DFT results

orthorhombic ditantalum pentoxide (Ta2O5) [Pmma, #51], (203) facet, terminated by 2 O over TaO2 by r2SCAN => E_SS − E_V (filled surface states) 0.67 eV, energy separation of unfilled surface states below the conduction-band bottom 0.20 eV, mean tensile surface stress (τ_11 + τ_22)/2 3.9 N/m
CaC2O4 [Pmna], (100) surface, ending in 2 O over C by r2SCAN => E_SS − E_V (filled surface states) 0.20 eV, mean tensile surface stress (τ_11 + τ_22)/2 0.7 N/m
orthorhombic Sr2GeSe2S2(110) slab [Ama2, #40], terminated by Se over S by r2SCAN+rVV10 => E_SS − E_V (filled surface states) 0.16 eV, mean tensile surface stress (τ_11 + τ_22)/2 0.7 N/m
8H-zinc monosulfide(21-30) slab [P6_3mc, #186], terminated by half a plane of Zn2S2 over Zn3S3 by r2SCAN => E_SS − E_V (filled surface states) 0.97 eV, mean tensile surface stress (τ_11 + τ_22)/2 0.0 N/m
B-gadolinium sesquioxide(010) slab, terminated by Gd2O3 over Gd2O3 by r2SCAN => E_SS − E_V (filled surface states) 0.32 eV, energy separation of unfilled surface states below the conduction-band bottom 0.59 eV, mean tensile surface stress (τ_11 + τ_22)/2 0.3 N/m
tetragonal AgIn5Te8(103) slab [P-42m, #111], terminated by 2 Te over In by r2SCAN+rVV10 => E_SS − E_V (filled surface states) 0.28 eV, mean tensile surface stress (τ_11 + τ_22)/2 0.2 N/m
trigonal CsSb(PO4)2(10-10) slab [P-3, #147], terminated by O (out of PO2) over PO (out of PO2) and O by r2SCAN => E_SS − E_V (filled surface states) 0.26 eV, energy separation of unfilled surface states below the conduction-band bottom 0.36 eV, mean tensile surface stress (τ_11 + τ_22)/2 0.9 N/m
BaZn3ScGaO7 [P63mc], (10-10) surface, ending in 2 O over BaZnScO by r2SCAN => E_SS − E_V (filled surface states) 0.68 eV, energy separation of unfilled surface states below the conduction-band bottom 0.43 eV, mean tensile surface stress (τ_11 + τ_22)/2 -0.5 N/m
hexagonal perovskite Ba3Cr2WO9(10-12) slab, terminated by Ba (out of BaO2) over half a plane of Ba, 2 O (out of BaO2), Cr, 2 O, O, Ba, Cr2W2O8, Ba, O, 2 O, Cr and BaO2 by r2SCAN+U => E_SS − E_V (filled surface states) 0.19 eV, energy separation of unfilled surface states below the conduction-band bottom 0.62 eV, mean tensile surface stress (τ_11 + τ_22)/2 0.0 N/m
diopside (calcium magnesium disilicate), (010) facet, terminated by half a plane of O over Ca by r2SCAN => E_SS − E_V (filled surface states) 0.63 eV, energy separation of unfilled surface states below the conduction-band bottom 0.41 eV, mean tensile surface stress (τ_11 + τ_22)/2 1.0 N/m
monoclinic RbVO2(SeO4)·3H2O(001) slab [P2_1, #4], terminated by O over H by r2SCAN => E_SS − E_V (filled surface states) 0.20 eV, mean tensile surface stress (τ_11 + τ_22)/2 0.4 N/m
monoclinic BaSn(PO4)2(11-2) slab [C2/m, #12], terminated by O over O and 2 O by r2SCAN => E_SS − E_V (filled surface states) 0.66 eV, energy separation of unfilled surface states below the conduction-band bottom 0.46 eV, mean tensile surface stress (τ_11 + τ_22)/2 1.3 N/m
olivine-type NaHoGeO4(010) slab, terminated by half a plane of Na over O by r2SCAN (remark: 4f levels left out) => E_SS − E_V (filled surface states) 0.55 eV, mean tensile surface stress (τ_11 + τ_22)/2 0.3 N/m
cubic barium indium tantalate (Ba2InTaO6) [Fm-3m, #225], (111) facet, terminated by half a plane of In over BaO3 by r2SCAN => E_SS − E_V (filled surface states) 0.19 eV, energy separation of unfilled surface states below the conduction-band bottom 3.25 eV, mean tensile surface stress (τ_11 + τ_22)/2 -1.2 N/m
orthorhombic cesium tetrabromomanganate (Cs2MnBr4) [Pnma, #62], (001) facet, terminated by Cs over 2 Br by r2SCAN+U+rVV10 => E_SS − E_V (filled surface states) 0.19 eV, mean tensile surface stress (τ_11 + τ_22)/2 0.1 N/m
monoclinic Pb2CrF7(10-2) slab [P2_1/c, #14], terminated by F over F, F and F by r2SCAN+U => E_SS − E_V (filled surface states) 0.15 eV, mean tensile surface stress (τ_11 + τ_22)/2 0.6 N/m